Simulation summary

formula  system  method  remark  result
single interstitial Al atom in a-Cu₅₀Zr₅₀  largest interstitial voids as initial sites, relaxed, arithmetic mean over sites  RPBE on r2SCAN geometries  not checked against measurements; a learned potential made the glass; other atoms move most in some hops  solution energy at the easiest hop's saddle (against bulk Al) 0.40 eV
single interstitial Au atom in a-Ni₅₀Zr₅₀  largest interstitial voids as initial sites, relaxed, arithmetic mean over sites  PBEsol on r2SCAN geometries  not checked against measurements; a learned potential made the glass; other atoms move most in some hops  solution energy at the easiest hop's saddle (against bulk Au) 0.57 eV